First-principles data

At the DFT (PBEsol) level, Ru3Rh2Ag in P3m1 shows an energy of formation of 0.16 eV/atom.

At the HSE06 hybrid DFT level, Sn2CaS3 in No. 164 shows an energy of formation of -0.98 eV/atom.

At the DFT (PBEsol) level, AgNiPt8 in No. 10 shows an energy of formation of 0.02 eV/atom.

At the PBEsol+D3(BJ) level, ordered Mg0.5Cd0.5O in No. 166 shows an energy of formation of -1.97 eV/atom.

According to HSE06 hybrid DFT, Mo2ZrTaP4 in No. 25 has an energy of formation of -0.96 eV/atom.

According to DFT (PBEsol), Mg6SeTe5 in No. 146 has an energy of formation of -0.89 eV/atom.

According to PET-OMat-S+D3(BJ) (machine-learned potential), ordered In0.25Al0.75Sb in No. 121 has an energy of formation of -0.05 eV/atom.

According to DFT-LDA, ScAlN2 in P4/nmm (remark: doubtful: it includes the strain energy of another functional's geometry) has an energy of formation of -1.93 eV/atom.